Computed values

When (S12)(CO2) in R-3m is calculated with DFT-HSE06, the calculated E_gap is 3.4 eV.

We ran DFT-HSE06 on Li₂CaGeO₄ in I4̄2m, #121 and found that its calculated E_gap is 6.2 eV.

We ran DFT-r2SCAN on MgNbIrZn in F-43m and found that its volume is 16 Å^3/atom.

When LiCaMg₄Cr₄Si₅O₂₀(AsO₄) in I4̄c2, #120 is calculated with r2SCAN+U, the volume is 10 Å^3/atom.

When the (0001) Pd₂Ta₅Mo₂N₆ surface in P3m1, #156 is calculated with DFT-r2SCAN (remark: on the second side of (0001), with the saddle 0.08 eV below the gas), the dissociative adsorption barrier of gas-phase H₂ (r2SCAN) is 0 eV.

We ran DFT-r2SCAN on Sr₂₄B₇N₂₃ in P4mm, #99 and found that its magnetic moment per atom is 0.0 μ_B/atom.

We ran r2SCAN+rVV10, against HSE06's band edges on interstitial H in CdBeSiTe4 in I-4 and found that its position of the defect's donor level below E_CBM is 0.97 eV, its acceptor ionisation energy (EA − EV) is 1.09 eV, its ionisation energy of the defect's deepest level with respect to the closer band edge is 0.97 eV and its formation energy of interstitial H⁺ with the Fermi level at the valence band maximum is 0.74 eV.

We ran DFT-PBEsol on GeWO₄ in P2₁/c, #14 and found that its bulk modulus is 62 GPa.

We ran DFT-r2SCAN on the (1 0 3) LaCuOI₂ surface in P2₁/m, #11 and found that its γ_surf is 0.4 J m⁻².

We ran DFT-HSE06 on CaMgAl₂Sn₂N₆ in Cm, #8 and found that its calculated E_gap is 2.3 eV.

When the (130) surface of ScHf6TaGe16 in C2 is calculated with DFT-r2SCAN, the H₂ adsorption energy ΔE_ads in the molecular state from r2SCAN is -0.56 eV.

When NaAgCO₃ in Ibca, #73 is calculated with DFT-r2SCAN, the magnetic moment per atom is 0.0 μ_B/atom.

We ran DFT-r2SCAN on the (10-11) surface of Y2TeO6 in P321 (remark: may be polar) and found that its γ_surf is 1.4 J m⁻².

We ran r2SCAN, against HSE06's band edges on an Ag atom occupying a Sr lattice site in Sr₄PtO₆ in R3̄c, #167 and found that its position of the defect's donor level below E_CBM is 3.21 eV, its Ag acceptor level above the valence band maximum is 1.26 eV and its ionisation energy of the defect's deepest level with respect to the closer band edge is 1.26 eV.

We ran DFT-r2SCAN on Ta₃MoNi₂N in Fd3̄m, #227 and found that its volume is 13 Å^3/atom.

We ran DFT-HSE06 on LuYAl₂O₆ in Pmn2₁, #31 and found that its calculated Eg^dir is 7.75 eV, its calculated Eg^SOC is 7.68 eV, its theoretical density is 6.85 g cm⁻³ and its decomposition energy ΔEd (compound minus competing phases) is 16 meV per atom.

We ran r2SCAN+rVV10 on Ta₄AgSe₂ in I4/mmm, #139 and found that its modulus of rigidity is 50 GPa and its Young's modulus is 131 GPa.

We ran DFT-HSE06 on RbNa₂PO₄ in I4̄2m, #121 and found that its calculated E_gap is 6.0 eV.

We ran r2SCAN+U on Cu₂B₄O₇ in I4₁cd, #110 and found that its volume is 9 Å^3/atom.

We ran DFT (LDA) on MoGeSi in Pnma, #62 and found that its modulus of rigidity is 172 GPa and its Young's modulus is 405 GPa.

When K₈Zn₄Ge₄O₁₅(O₂) in P2₁, #4 is calculated with DFT-r2SCAN, the theoretical density is 3.78 g cm⁻³, the decomposition energy ΔEd (compound minus competing phases) is 33 meV per atom and the cohesive energy is 4.11 eV per atom.

We ran DFT-HSE06 on InGaTe₂ in Cm, #8 and found that its calculated Eg^dir is 1.64 eV and its calculated Eg^SOC is 1.55 eV.

When the (0 0 1) Ag₃SbSe₄ surface in I4̄2m, #121 is calculated with r2SCAN+rVV10, the ionization potential (IP) is 5.4 eV.

We ran DFT-r2SCAN on TlMo(PO4)3 in R-3 and found that its theoretical density is 3.97 g cm⁻³, its decomposition energy ΔEd (compound minus competing phases) is 15 meV per atom and its cohesive energy is 5.08 eV per atom.

When Ca₄La₆IrPd₃₉Al₁₀ in Pmmm, #47 is calculated with DFT-r2SCAN, the ΔHf is -0.8 eV per atom.

When Li5BiTe in P63/mmc is calculated with r2SCAN+D4, the ΔHf is -0.9 eV per atom.

We ran DFT-r2SCAN on the (210) surface of LiNi2Al in Fm-3m and found that its WF is 3.9 eV.

We ran DFT-r2SCAN on the (0 0 1) Fe₃Te₄ surface in I4̄2m, #121 and found that its WF is 5.2 eV.

We ran DFT-r2SCAN on MgNi₃Cu₂ in R3m, #160 (remark: the magnetic order is undecided) and found that its largest atom-resolved magnetic moment is 0.22 μB, its magnetisation μ0M is 0.10 T, its absolute spin polarisation at the Fermi level is 28 % and its lowest energy among non-FM spin configurations, referenced to FM is 2 meV per magnetic atom.

We ran DFT-r2SCAN on Be₂GaGeSiN₅ in P2₁, #4 and found that its ΔHf is -1.0 eV per atom.

We ran DFT-PBEsol on Co₃Ir₂Ga₄Al₂ in P3̄m1, #164 and found that its volume is 13 Å^3/atom.

We ran DFT-r2SCAN on BiWSbO₆ in Pca2₁, #29 and found that its theoretical density is 8.11 g cm⁻³, its decomposition energy ΔEd (compound minus competing phases) is 12 meV per atom and its cohesive energy is 5.14 eV per atom.